Calculated properties

r²SCAN+rVV10 predicts that amorphous indium-germanium-antimony-tellurium (20 at.% In, 30 at.% Ge, 12 at.% Sb and 38 at.% Te) (remark: a learned potential made the glass) has a material density of 5.876 g/cc, an E-modulus of 34.4 GPa, an average CN of 3.32, a mean bond distance of 2.788 Å and an E_form of -0.0511 eV/atom.